Computed values

When the reaction O-[C5H15N2Si]* + HfCl4 → O-HfCl3* + [C5H15N2Si]Cl at a full inhibitor layer of tris(dimethylamino)(methyl)silane (bound by SiMe(NMe2)3 + H* → SiC5H15N2* + C2H7N; 1.4 per nm²) on amorphous SiO2 with 4.1 OH per nm² (1.45 nm² cell) is calculated with rev-vdW-DF2//r²SCAN+rVV10 (remark: not checked against measurements; one patch of a glass that a learned potential made; other bonds change too; the slab has a lower form), the ΔE_rxn (separated reactants → adsorbed products) is -0.75 eV and the E(separated products) − E(separated reactants) is -0.15 eV.
When the gas-phase reaction ZnEt2 → ZnEt + Et is calculated with PBE0-D3(BJ) (remark: the same calculation in ωB97M-V missed its lab check), the bond dissociation enthalpy at 298 K is 260.3 kJ/mol and the ΔrS(298 K, 1 bar) is 178 J/(mol K).
When gaseous TaCl4⁻ (triplet, anion of: tantalum tetrachloride) is calculated with PBE0-D3(BJ)//ωB97X-D3(BJ) (remark: the singlet is spin-contaminated, so the true gap may differ much; a ground state's spin is unsure), the singlet–triplet electronic energy gap (ES − ET) is 0.15 eV.
We ran rev-vdW-DF2 on the band of the N-C stretch of CH2 bonded to C and N (mixed with the N-C stretch of CH3 bonded to N; the higher in wavenumber of 2 such; 2 modes per cell) at the reacting site after the step Hf(NEtMe)4 → Hf(NEtMe)3* + NEtMe* on clean p(2×2)-reconstructed Si(100) surface with asymmetric dimers (1.2 nm² supercell) (remark: the product may have lower forms) and found that its mean length of the bonds involved in the stretch is 1.459 Å.
We ran optB88-vdW//rev-vdW-DF2 on Br atom transfer from adsorbed SiBr2CH3 to the Si-terminated C54-TiSi2(111) surface, leaving SiBrCH3* (remark: not checked against measurements) and found that its reaction energy with each species adsorbed separately is -0.03 eV.
We ran ωB97X-D3(BJ) on gaseous LaCl2(NHMe) (name: dichloro(methylamido)lanthanum) and found that its ZPE is 1.494 eV.
We ran rev-vdW-DF2 on substitutional Ta at the Al site 4.9 Å below the Al/Sc-terminated Al3Sc(111) surface (remark: this method missed its lab check on pure metals) and found that its substitutional energy of Ta at the Al site (μ_Ta and μ_Al from the pure solids) is 1.40 eV.
We ran optB88-vdW//rev-vdW-DF2 on dissociation of adsorbed CH2OH into adsorbed HCHO and an adsorbed H atom on Si-terminated PtSi(011) (axes b < a < c) (remark: not checked against measurements) and found that its reaction energy with each species adsorbed separately is -0.87 eV.
We ran PBE0-D3(BJ) on r²SCAN+rVV10 geometries on the reaction Si-N + NH3 → Si-NH2 + H-N of one molecule with one Si-N bond in glassy Si3N4 (one bond chosen as representative, 1.84 Å long, coordination 4 N at the attacked Si and 3 Si at the leaving N, angles to the bond at that N 102° and 118°) (remark: a learned potential made the glass; the highest of 2 saddles; a higher saddle may lie on the way) and found that its computed gamma-point energy gap of the simulation cell at the TS geometry is 4.90 eV.
When the reaction H(g) + H* → H2(g) (abstraction by a radical) at a surface Si atom on strained Si0.5Ge0.5(001)-(2×1):H, lattice-matched in plane to Si (strain −2.0%) (surface cell area 2.36 nm²) is calculated with RPBE//r²SCAN+rVV10 (remark: not checked against measurements; one random arrangement of the alloy), the E(separated products) − E(separated reactants) is -1.22 eV, the reaction energy from separated reactants to adsorbed products, before desorption is -1.22 eV and the desorption energy of the volatile product is 0.00 eV.
When the bond-breaking step that turns adsorbed CH2CNHC into adsorbed CH2CNC plus hydrogen adatom on Co/Si-terminated CoSi(100) is calculated with harmonic transition-state theory on r²SCAN+rVV10//rev-vdW-DF2 (remark: the same calculation in rev-vdW-DF2 missed its lab check on barriers; the slab's lower magnetic state isn't used), the log10(k1/s⁻¹), forward step, T = 200 °C is -1.5, the log10(k1/s⁻¹), forward step, T = 300 °C is 1.0, the log10(k1/s⁻¹), forward step, T = 400 °C is 2.8 and the log10 of the backward rate constant in site⁻¹ s⁻¹ at 300 °C and unit coverages is -2.1.
When the gas-phase abstraction MoCl5 + SiCl3 → MoCl4 + SiCl4 is calculated with CCSD(T)//ωB97X-D3(BJ) (remark: the same calculation in ωB97M-V missed its lab check on transition metals' reaction enthalpies), the 298 K reaction enthalpy is -280.3 kJ/mol.
When a surface Zr atom (bonded to 6 O, and to O of the adsorbate; 1.3 Å below the adsorbate-free surface's top heavy atom; one of 2 alike) beside reacted acetylacetone (enol) (split into C5H7O2 (on Zr) and H (on O)) on clean m-ZrO2(-111) (surface coverage 0.75 nm⁻²) is calculated with r²SCAN+rVV10 (remark: other products may be lower), the smallest bond length d(Zr–O) is 2.08 Å, the largest bond length d(Zr–O) is 2.27 Å and the Zr–O bond length to the adsorbate is 2.12 Å.
We ran harmonic transition-state theory on r²SCAN+rVV10//rev-vdW-DF2 on *SiH2Cl2 → *SiH2Cl + *Cl over Co(0001) (remark: the same calculation in rev-vdW-DF2 missed its lab check on barriers; it probably has a faster way to split; only an estimate, as no saddle converged; a reactant or product has no intact minimum) and found that its log10 of the backward rate constant in site⁻¹ s⁻¹ at 300 °C and unit coverages is -7.7.
When the gas-phase ligand exchange WOF4 + AlH3 → WH(O)F3 + AlH2F is calculated with PBE0-D3(BJ)//ωB97X-D3(BJ) (remark: not checked against measurements), the 298 K reaction enthalpy is -52.1 kJ/mol.
We ran scalar-relativistic Hartree-Fock on the Cl–Sn pair (neutral atoms, isolated) (lowest-energy state found, with respect to the isolated atoms) (remark: not checked against measurements) and found that its pair interaction energy at an interatomic distance of 1.2 Å is 64.34 eV, its pair interaction energy at an interatomic distance of 1.3 Å is 43.37 eV, its pair interaction energy at an interatomic distance of 1.4 Å is 28.52 eV, its pair interaction energy at an interatomic distance of 1.5 Å is 18.06 eV, its pair interaction energy at an interatomic distance of 1.6 Å is 10.80 eV and its pair interaction energy at an interatomic distance of 1.8 Å is 2.511 eV.
When the transition state of the gas-phase ligand exchange Ta(CH3)3Cl2 + Si2H6 → TaH(CH3)3Cl + SiH3SiH2Cl (singlet path) is calculated with ωB97X-D3(BJ), the interatomic distance R(Si-Cl) of the incipient bond is 2.34 Å and the Mayer bond index for the forming Si-Cl bond is 0.62.
We ran optB88-vdW//rev-vdW-DF2 on *CH2C(CH2)O → *CH2C(CH)O + *H over Ir(111) (remark: not checked against measurements) and found that its reaction energy with each species adsorbed separately is 0.60 eV.
We ran r²SCAN on aluminum substituting for nickel at the Σ5 (310)[001] symmetric tilt grain boundary in fluorite NiSi2 (on a Ni site at a distance of 0.2 Å from the grain boundary plane, 1 solute atom per 0.92 nm² of boundary) (remark: not checked against measurements) and found that its segregation energy from substitutional solution in the NiSi2 bulk (negative when the solute is bound) is -2.14 eV.
We ran LAK on r²SCAN geometries on a Ga atom (neighbours O at 1.82, 1.82 and 1.88 Å; H at 1.64 Å; nearest metal Zn at 2.80 Å; 1.64 Å from the defect) at an O vacancy holding two H (charge 0; as two H on metals; the missing O was bonded to 2 Ga and 1 Zn; nearest metals Ga at 1.8 Å, Zn at 2.0 Å, Zn at 2.5 Å, Zn at 2.6 Å and Zn at 3.5 Å) in amorphous GaZnO_x (Ga/Zn = 1/2) (remark: such values missed their lab check; a learned potential made the glass; includes a lasting rearrangement of the glass; the sign means little, as η is near 1) and found that its ⁷¹Ga C_Q is 11.9 MHz and its electric field gradient asymmetry parameter is 0.97.
We ran RPBE on rescaled r²SCAN geometries on a free-standing 1.69 nm thick (111) film of PtAl in P213 (24 atomic layers, unlike faces with the top one Pt-terminated and cut 0.87 Å above the next Al layer) (remark: this method missed its lab check on elements' work functions) and found that its mean work function φ (upper and lower surfaces) is 4.56 eV.
We ran B2GP-PLYP-D3(BJ)//ωB97X-D3(BJ) on gaseous CF2ClI (name: chlorodifluoroiodomethane) (remark: not checked against measurements) and found that its VEA is 0.18 eV, its electron affinity E(optimized neutral) − E(optimized anion) is 1.43 eV and its negative-ion vertical detachment energy is 2.71 eV.
We ran r²SCAN+rVV10 with PBEsol's Born charges and ε∞ on the layered Ruddlesden-Popper perovskite Ba2HfO4 (film with +2% biaxial strain in the (001) plane, I4/mmm symmetry, ideal Ruddlesden-Popper frame with a ≤ b, single-domain state at constant strain and 0 K) (remark: not checked against measurements; functionals give different space groups) and found that its large-signal εr (E ⊥ film plane, ±1 MV/cm) is 16.9, its induced OOP polarization at a bias field of 1 MV/cm is 1.40 μC cm⁻² and its out-of-plane energy storage density at 1 MV/cm is 0.70 J/cm³.
When an O atom (bonded to 1 In, 1 Ga and 1 Zn; 3.30 Å from the defect) at interstitial H (charge -1; as a hydroxyl; nearest metals Ga at 2.4 Å, Zn at 2.6 Å, In at 2.8 Å, Ga at 3.1 Å and Zn at 3.3 Å) in non-crystalline InGaZnO4 is calculated with r²SCAN (remark: not checked against measurements; a learned potential made the glass; metals trap two of the electrons, and in HSE06 such forms are almost never as stable as charge +1; includes a lasting rearrangement of the glass; without the cell's charged background, about 0.2 eV higher per unit of positive charge; with the core hole its sign may differ), the initial-state O 1s core-level shift (CLS) from the mean O binding energy in the defect-free film is -0.63 eV and the change in the atom's initial-state O 1s binding energy on introducing the defect is -0.48 eV.
When the O(i)–O(i) center in alpha-Al2O3 (charge +1, spin 1/2, about C1 symmetry, nucleus: O with 4 Al at 1.84 to 2.05 Å, 2.25 Å from the atom with the most spin) is calculated with HSE, the ¹⁷O principal hyperfine coupling constant (smallest in magnitude) is -9.01 MHz, the ¹⁷O A-tensor eigenvalue of intermediate magnitude is -9.20 MHz, the ¹⁷O A-tensor eigenvalue of largest magnitude is -58.2 MHz and the core correction A1c to the ¹⁷O Fermi-contact hyperfine coupling is 13.3 MHz.
When an undercoordinated In with one dangling bond, two bonds to P and one to O near the interface of HfO2-capped, In-terminated InP(001) (0.9 Å into the InP from interface 2, the lower cation-terminated (001) face of InP against HfO2, total charge 0, reaction: In• + H2 → In-H + H) is calculated with r²SCAN+rVV10 + transition-state theory with a kT/h prefactor (remark: one path at one site in one model; the released atom ends up bonded, not free; not checked against measurements), the log10 of the ZPE-corrected forward rate constant in s⁻¹ at 125 °C is -7.6, the log10 of the ZPE-corrected forward rate constant in s⁻¹ at 400 °C is 1.0, the zero-point-corrected log10 of the reverse reaction rate in s⁻¹ at 125 °C is 8.3 and the zero-point-corrected log10 of the reverse reaction rate in s⁻¹ at 400 °C is 10.4.
We ran detailed balance with unit sticking on optB88-vdW//rev-vdW-DF2 on adsorbed AlH(CH3)2 on Al-terminated θ-CuAl2(001) (remark: the same calculation in rev-vdW-DF2 missed its lab check on binding energies) and found that its lg(k_des/s⁻¹) at T = 200 °C is 1.2, its lg(k_des/s⁻¹) at T = 300 °C is 3.9 and its lg(k_des/s⁻¹) at T = 400 °C is 5.8.
We ran HSE06 + one-dimensional multiphonon theory on Cd(Si) in 4H-SiC in P63mc (at the h site of Si, total magnetic moment 1 μ_B for q = -1 and 0 μ_B for q = -2) (remark: from an extrapolated curve; other routes probably dominate; such values missed their lab check badly, and real capture can be far faster) and found that its σp(T = 300 K) for direct multiphonon capture of a hole at a defect of charge -2 is 1.4e-18 cm², its σp(T = 150 K) for direct multiphonon capture of a hole at a defect of charge -2 is 1.7e-18 cm², its σp(T = 450 K) for direct multiphonon capture of a hole at a defect of charge -2 is 2.1e-18 cm², its direct multiphonon hole capture coefficient at 300 K for the defect in charge state -2 is 1.3e-11 cm³/s and its local Arrhenius activation energy of the cross-section for capturing a hole at charge -2, near 300 K is 0.01 eV.
When a Ga atom (bonded to 5 O at 1.85 to 2.07 Å) in amorphous In-Ga-Zn oxide (In:Ga:Zn = 1:3:2) (defect-free, quenched sample 7) is calculated with HSE06 on r²SCAN geometries (remark: such values missed their lab check; a learned potential made the glass), the ⁷¹Ga C_Q is 5.7 MHz.
When Si on Ga's site next to a vacancy of Ga in wurtzite GaN in P63mc (charge 0, spin 1, about C1 symmetry, nucleus: N with 3 Ga at 1.92 to 1.93 Å, with the most spin) is calculated with HSE (remark: the ground state is unsure), the Np↑ − Np↓ in the atom's PAW sphere is 0.539 electrons.
When the gas-phase dissociative electron attachment e⁻ + InMe(NiPr2) → InMe + NiPr2⁻ is calculated with B2GP-PLYP-D3(BJ)//ωB97X-D3(BJ) (remark: not checked against measurements), the thermochemical threshold at 0 K is 0.34 eV.
We ran r²SCAN+rVV10 on initially bare MgO(100), after replacing 5.7 O per nm² by 2 F each (1.41 nm² cell) (remark: a rebuilt layer, which a real surface needn't reach) and found that its mean Bader charge before modification of surface Mg bonded to 1 F of the added atoms is 1.74 e, its mean atoms-in-molecules (AIM) Bader charge after the modification for surface Mg having 1 added F in its coordination shell is 1.75 e, its mean d(Mg–O) of intact back bonds, pre-modification, surface Mg receiving 1 added F is 2.100 Å and its mean bond distance from surface Mg carrying 1 added F to its back-bonded O neighbors, intact bonds, after modification is 2.101 Å.